Calculated properties

[DFT-r2SCAN] C on Ga's site with added H near the interface of SiO2 on the polar faces of GaN, 3.7 Å deep in GaN, interface 1, Ga-face (0001) GaN/SiO₂ (remark: one site in one model; the passivant doesn't stay bonded at the defect; not checked against measurements): binding energy (positive if bound) relative to interstitial H 4.8 Å into the GaN (Fermi level at the VBM of GaN) = 1.75 eV, binding energy (positive if bound) relative to interstitial H 4.8 Å into the GaN (Fermi level at mid-gap of GaN) = 1.75 eV